First-principles data

Ga_Cu defect 1.8 Å below the Cu(100) surface by rev-vdW-DF2 (remark: this method missed its lab check on pure metals) → energy change on replacing one copper atom with gallium drawn from gaseous GaH3 less 3/2 H2, the removed atom going to solid copper -1.78 eV, energy of segregation from the corresponding site 5.4 Å deep to this site (negative if favorable) 0.10 eV
F in place of one Ni atom 1.7 Å below the Ni/Si-terminated NiSi(111) surface, axes b < a < c, F relaxes off the site by BEEF-vdW on rescaled rev-vdW-DF2 geometries (remark: the same calculation in rev-vdW-DF2 missed its lab check on pure metals; metastable, as the impurity lies over 1 eV lower away from the site) → formation energy of substitutional F on the Ni site, with μ_F from gas-phase HF − ½ H2 and μ_Ni from ferromagnetic bulk Ni 3.05 eV, energy of segregation from the corresponding site 4.0 Å deep to this site (negative if favorable) -0.21 eV
As_Rh defect 1.2 Å below the Rh(110) surface, As relaxes off the site by rev-vdW-DF2 (remark: this method missed its lab check on pure metals) → energy change on replacing one rhodium atom with arsenic drawn from gaseous AsH3 less 3/2 H2, the removed atom going to solid rhodium -1.97 eV, energy of segregation from the corresponding site 5.2 Å deep to this site (negative if favorable) -1.03 eV
B-doped stepped Ru(10-15) (one dopant atom on the Ru site 2.3 Å below the surface) by RPBE on rescaled rev-vdW-DF2 geometries (remark: the same calculation in rev-vdW-DF2 missed its lab check on pure metals) → energy change on replacing one ruthenium atom with boron drawn from gaseous BH3 less 3/2 H2, the removed atom going to solid ruthenium 0.28 eV, energy of segregation from the corresponding site 3.9 Å deep to this site (negative if favorable) -0.78 eV
Rh substituting for Ta in amorphous Ta40W35Si25, mean over sites by RPBE on r2SCAN geometries (remark: not checked against measurements; a learned potential made the glass; only 2 sites gave a value) → formation energy of the substitutional atom, bulk Rh and Ta references -0.30 eV
Si_Mo defect 5.2 Å below the Mo(111) surface by r2SCAN+rVV10 on rescaled rev-vdW-DF2 geometries (remark: the same calculation in rev-vdW-DF2 missed its lab check on pure metals) → formation energy of substitutional Si on the Mo site (referenced to the elemental solids) -0.10 eV
W substituting for Ti in amorphous TiN, mean over sites by PBEsol on r2SCAN geometries (remark: not checked against measurements; a learned potential made the glass) → formation energy of the substitutional atom, bulk W and Ti references 2.49 eV
Mo_Ti defect 4.5 Å below the Ti(0001) surface by BEEF-vdW on rescaled rev-vdW-DF2 geometries (remark: the same calculation in rev-vdW-DF2 missed its lab check on pure metals; magnetic, but relaxed without spin; run without spin, though it may be magnetic) → formation energy of substitutional Mo on the Ti site (referenced to the elemental solids) 0.45 eV